| formula | space group | case | method | calculated bandgap energy [eV] | lab value |
|---|---|---|---|---|---|
| zinc-blende GaAs | F-43m | - | HSE06+D3(BJ) | 1.03 | band gap = 1.42 eV (300 K, bulk) |
| Nb2Se3S | - | 2D form, under an in-plane biaxial strain of +2.25% | r2SCAN | 0.00 | - |